First-principles data

ωB97X-D3(BJ) predicts that the gas-phase conversion of SiHCl$_{3}$ to SiCl$_{3}$OCH$_{2}$CH$_{3}$ via protonolysis by CH$_{3}$CH$_{2}$OH with release of H$_{2}$ has an entropy change of the reaction at 298 K and 1 bar of -45.3 J/(mol K) and a zero-point energy correction to the reaction enthalpy of -18.8 kJ/mol. ωB97X-D3(BJ) gives the gas-phase ligand exchange W((CH3)3CN)2(N(CH3)2)2 + Si2H6 → WH((CH3)3CN)2(N(CH3)2) + CH3N(CH3)SiH2SiH3 an entropy change of the reaction at 298 K and 1 bar of 27.2 J/(mol K) and a zero-point energy correction to the reaction enthalpy of 3.5 kJ/mol. ωB97X-D3(BJ) predicts that the abstraction reaction CrO$_{2}$Cl$_{2}$ + SiH$_{3}$ → CrO$_{2}$Cl + SiH$_{3}$Cl in the gas phase has an entropy change of the reaction at 298 K and 1 bar of 23.9 J/(mol K) and a zero-point energy correction to the reaction enthalpy of 5.3 kJ/mol. ωB97X-D3(BJ) gives the gas-phase abstraction Ta(N(CH3)2)5 + H → Ta(CH3NCH2)(N(CH3)2)4 + H2 an entropy change of the reaction at 298 K and 1 bar of 31.5 J/(mol K) and a zero-point energy correction to the reaction enthalpy of -10.4 kJ/mol. ωB97X-D3(BJ) predicts that the bimolecular gas-phase exchange WH(O)F$_{3}$ + AlH$_{3}$ → WH$_{2}$(O)F$_{2}$ + AlH$_{2}$F has an entropy change of the reaction at 298 K and 1 bar of 17.8 J/(mol K) and a zero-point energy correction to the reaction enthalpy of 5.7 kJ/mol. ωB97X-D3(BJ) predicts that the bimolecular gas-phase exchange IrCl(CO)$_{3}$ + Al(CH$_{3}$)$_{3}$ → Ir(CH$_{3}$)(CO)$_{3}$ + Al(CH$_{3}$)$_{2}$Cl has an entropy change of the reaction at 298 K and 1 bar of 9.1 J/(mol K). ωB97X-D3(BJ) predicts that the gas-phase abstraction Ru(PhEt)(chd) + F → Ru(cyclo[CH2CHCHCHCHCH])(PhEt) + HF (PhEt: ethylbenzene, chd: 1,3-cyclohexadiene) has an entropy change of the reaction at 298 K and 1 bar of 27.8 J/(mol K) and a zero-point energy correction to the reaction enthalpy of -12.5 kJ/mol. ωB97X-D3(BJ) predicts that the abstraction reaction Ru(cymene)(chd) + OH -> Ru(cyclo[C(C(CH$_{3}$)$_{2}$)CHCHC(CH$_{3}$)CHCH])(chd) + H$_{2}$O (gas phase) (chd: 1,3-cyclohexadiene, cymene: p-cymene) has an entropy change of the reaction at 298 K and 1 bar of 18.2 J/(mol K).